Compound	Symmetry	System	Functional	Remark	Result
Ba3Sr3Be2O8	P1, No. 1	-	an optimally tuned hybrid (PBE-based)	-	SR exact-exchange weight from optimal tuning 25.2 %; spread Ω of the Wannier function used in the optimal tuning 1.68 Å²
Mg3ZnSe4	Pmn2_1, No. 31	-	r2SCAN+rVV10	-	net magnetization 0.00 μB per atom
ZrIr	Cmcm	-	r²SCAN	-	density 12.94 g cm⁻³; formation energy with respect to competing phases 32 meV atom⁻¹; crystal binding energy relative to isolated atoms 7.33 eV/atom; density of states at the Fermi level 0.64 per eV per atom
Hf3InB4	P-6m2	-	r²SCAN	-	average volume per atom 12.9 A^3/atom
Li2MgTi3O8	P6_3mc, No. 186	-	r²SCAN	-	computed E_g 2.98 eV
CsAl3Si2F18	P3m1, No. 156	-	r²SCAN	-	average volume per atom 13.8 A^3/atom
lutetium orthoaluminate	Ia-3, No. 206	-	r²SCAN	-	ΔH_f -3.57 eV/atom
cubic iron monogermanide	-	-	OFR2	-	density 8.73 g cm⁻³; density of states at the Fermi level 0.73 per eV per atom
KMgBi	P6_3/mmc, No. 194	-	r²SCAN	-	shear modulus of elasticity 15 GPa; modulus of elasticity 35 GPa
Pt2Cu5	C2/m	-	r²SCAN	-	net magnetization 0.00 μB per atom
CuTaO3	R-3c	(10-11) surface	r2SCAN+rVV10	-	surface energy per unit area 1.21 J/m^2
HgBeTe2	I-42d, No. 122	-	r2SCAN+rVV10	-	density 6.97 g cm⁻³; formation energy with respect to competing phases 13 meV atom⁻¹; crystal binding energy relative to isolated atoms 2.71 eV/atom
D019 MgCd3(11-20) surface	P6_3/mmc, No. 194	-	r2SCAN+rVV10	-	electron work function 4.10 eV
MnCo4Sn	F-43m, No. 216	-	r²SCAN	-	ΔH_f 0.03 eV/atom
hexaindium heptasulfide	P2_1/m, No. 11	-	HSE06 with spin-orbit coupling where it matters, at 300 K	-	density of states effective mass of holes calculated with the HSE06 hybrid functional 0.52 mₑ
LiPtPb(111) surface	F-43m, No. 216	-	r2SCAN+rVV10	-	surface energy per unit area 0.80 J/m^2
Pd2CuHg2	I4/mmm	(001) surface	RPBE	relaxed again to a volume 9% larger than its try's	O adsorption energy (RPBE) 2.46 eV; *OOH adsorption energy ΔE from RPBE 4.08 eV; RPBE adsorption energy of O relative to that of OOH -1.62 eV
Ag4Cd8In4TeSe15(112) surface	Pm, No. 6	-	r²SCAN	-	surface energy per unit area 0.37 J/m^2
Zn8TeSe4S3	P3m1	-	r²SCAN	-	net magnetization 0.00 μB per atom
Lu5Bi3S12	Pm, No. 6	-	HSE	-	computed E_g 2.63 eV
Cs3PbCl7	P4/mbm	-	r2SCAN+rVV10	-	crystal elongation from the Wulff construction 1.7; Wulff shape flatness 1; area fraction of the dominant facet family in the Wulff shape 49 %; Wulff-shape surface energy Σγ_hkl A_hkl/ΣA_hkl 0.18 J/m^2; nanoparticle formation energy (size 5 nm) -1.712 eV/atom; particle sphericity from the Wulff construction 0.90
AgGa5Se8	P1, No. 1	-	r2SCAN+rVV10	-	average volume per atom 24.4 A^3/atom
GeTe2	P42/nmc	no spin	r2SCAN+D4	-	average volume per atom 33.0 A^3/atom
ZnBeTe2	Pna2_1, No. 33	-	G0W0 with spin-orbit coupling	-	computed E_g 2.92 eV
TiNi6Pt4ZnAl8	I-4	-	GGA-PBEsol	-	average volume per atom 12.9 A^3/atom
LaNiGe2	Cmcm, No. 63	-	r²SCAN	-	shear modulus of elasticity 56 GPa; modulus of elasticity 142 GPa
Y3BiO6	P-1, No. 2	-	r2SCAN, of the electrons alone, at long wavelengths	-	birefringence δ 0.086; refractive index 2.036
bismuth oxysulphide	Pnnm, No. 58	-	HSE	-	computed minimum direct band gap 1.94 eV
Sr6Mg19Al4	F-43m, No. 216	-	r²SCAN	the magnetic order is undecided	largest site-resolved magnetic moment 0.02 μB; saturation magnetic polarisation J_s 0.01 T; magnitude of the spin polarisation P at the Fermi energy 2 %
AgInSeS	I2_12_12_1, No. 24	-	HSEsol	-	computed E_g 1.15 eV
TeClF5	P1	(012) surface	r2SCAN+rVV10	-	surface energy per unit area 0.11 J/m^2
CsAlO(TeO3)	Cmc2_1, No. 36	-	r²SCAN	-	ΔH_f -2.10 eV/atom